Simulation summary

TiVIr2O8 in Immm / SevenNet-0 (machine-learned potential) / bulk modulus 227 GPa
ordered MgS0.8Se0.2 in C2/m / DFT (PBEsol) / bulk modulus 75 GPa
AlTlBiAsTe4 in P2/m / DFT-LDA / bulk modulus 45 GPa
ordered Mg0.5Cd0.5SiP2 in I-4 / r2SCAN meta-GGA / bulk modulus 82 GPa